DFT results

Zr2Hf(10-10) (P6/mmm, No. 191), 17.1 Å thick layer; PBEsol; workfunction: 3.4 eV
half-Heusler RuHfSb(110), 17.7 Å thick layer; HISS; density of states within about 0.2 eV of the Fermi energy: 0.710 states/eV per atom
CdPbSeTe (P1, No. 1), neutral lead antisite on the selenium site (next to 1 Cd and 2 Pb), calculated in a cell of 36 atoms; rVV10; theoretical E_gap (HOMO-LUMO): 0.000 eV
Pd2Bi (P-62m), Ag substituting for Pd (13-fold site), 1 in 18; r2SCAN; density of states within about 0.4 eV of the Fermi energy: 0.476 states/eV per atom
TiRb2F5 (P4/mmm, No. 123), chlorine atom occupying a fluorine lattice site (2-fold site), 1-in-20 replacement; LDA; density of states within about 0.4 eV of the Fermi energy: 0.357 states/eV per atom; spin polarisation near the Fermi level: 94.75 %; net spin magnetisation per cell: 4 Bohr magnetons; largest atomic spin magnetic moment: 0.896 Bohr magnetons
AsS (P212121, No. 19); HSE06+D3(BJ); theoretical width of the largest electronic gap close to E_F: 2.288 eV; theoretical E_gap (HOMO-LUMO): 2.288 eV [expt.: AsS (realgar, P21/c): band gap 2.5 eV]
Ga4NiRh2La (R-3m, No. 166); HSE06 (remark: doubtful: it includes the strain energy of another functional's geometry); ΔE_f: -0.8 eV per atom
CdI2-type SiS2 (P-3m1, No. 164), manganese atom occupying a silicon lattice site, 1-in-9 replacement; r2SCAN+rVV10; lattice parameter along the a axis: 3.286 Å; c-axis length: 5.859 Å; average bond length at the dopant site (6 nearest neighbors): 2.339 Å; volume change per atom: 0.103 %
GaPdY(001) (Pnma, No. 62), 7.5 Å thick layer; PET-MAD-S 1.6 (machine-learned potential); surface energy: 1.6 J/m^2
Ga2CuPtY (P4/nmm, No. 129), gold atom occupying a platinum lattice site, 1-in-6 replacement; vdW-DF2 (remark: doubtful: it includes the strain energy of another functional's geometry); ΔE_sub: 1.1 eV
Al4AgAu3La2 (P-4m2, No. 115), neutral silver antisite on the gold site (5-fold site), 30-atom cell, chemical potentials of the pure elements; PET-MAD-S 1.6 (machine-learned potential); formation enthalpy: 1.3 eV
HfPt4Se9Te (P3m1), neutral Se vacancy (site 1 of 9), 45-atom cell; HISS; density of states within about 0.4 eV of the Fermi energy: 0.139 states/eV per atom